Computed values

Compound, Symmetry, System, Functional, Remark, Surface energy per unit area [J/m2], expt.
Au, Fm-3m, "(111) surface, 14.2 Å film", PBEsol+D3(BJ), -, 1.82, "Au (fcc, Fm-3m): mean surface energy = 1.4 J/m²"
trigonal InAlNSb(11-20) surface, P3m1, 5.8 Å film, DFT-PBEsol, -, 0.43, -
tetragonal CrS2(110) surface, I-42d, 7.2 Å film, DFT-PBE, doubtful: it includes the strain energy of another functional's geometry, -0.15, -
orthorhombic Pb2CdAs2(100) surface, Cmc21, 9.0 Å film, DFT-PBEsol, doubtful: it includes the strain energy of another functional's geometry, 0.54, -